Calculated properties

According to MACE-MPA-0 (machine-learned potential), TaNb3N4 (P-6m2) (+1.5% biaxial strain in the (10-10) plane) has a mean atomic volume of 11 Å^3/atom.
According to PBE, tetragonal Ti4CN3 (No. 123) (-1% uniaxial strain along [001]) has a mean atomic volume of 10 Å^3/atom.